When atomic O on the Si-terminated hexagonal MoSi2(10-11) surface (most favorable site of the most weakly adsorbed atom at a surface coverage of 9.8 O atoms per nm² (7 per supercell), the rest left on the surface) is calculated with rev-vdW-DF2 (remark: the layer reconstructs the surface, and other reconstructions may be lower), the Δz of O from the topmost clean-surface atoms (positive outward) is 0.50 angstrom, the distance from the oxygen atom to its nearest silicon neighbor is 1.66 angstrom, the distance from the oxygen atom to its nearest molybdenum neighbor is 2.01 angstrom, the d(O–O) to the nearest other atom of the adlayer is 2.74 angstrom and the O Bader charge is -1.30 e. We ran rev-vdW-DF2 on the transition state for diffusion of O into the Si/Ti-terminated C54-TiSi2(131) surface (axes a < b < c, 1.4 O atoms/nm², between its most stable site on the surface and that up to 2.15 Å deep) and found that its Δz of O from the topmost clean-surface atoms (positive outward) is -0.25 angstrom, its distance from the oxygen atom to its nearest silicon neighbor is 1.73 angstrom, its distance from the oxygen atom to its nearest titanium neighbor is 2.06 angstrom and its O Bader charge is -1.44 e.